Calculated properties

* cooperite (PtS), +0.75% biaxial strain parallel to (001): HSE06@PBE theoretical minimum direct band gap 1.589 eV [experimental value: PtS (tetragonal, B17, P42/mmc): band gap = 0.64 eV (polycrystal, thermal gap, p-type)]